Ir(Me-amd)(CO)2* → Ir(CH3NC(CH3)NCH2)(CO)2* + H* on Ir(111) with 7.4 O nm⁻² preadsorbed, 1.61 nm² cell, Me-amd: N,N'-dimethylacetamidinate by harmonic transition-state theory on rev-vdW-DF2 (remark: this method missed its lab check on clean surfaces' barriers; may be too fast, as any rise to the separated fragments isn't counted) → log₁₀ of the forward rate constant k_f (s⁻¹) at 200 °C 9.2, log₁₀ of the forward rate constant k_f (s⁻¹) at 300 °C 10.2, log₁₀ of the forward rate constant k_f (s⁻¹) at 400 °C 10.9, log10(s_r) at 300 °C, with s_r the reactive sticking coefficient without blocking by the layer 0.0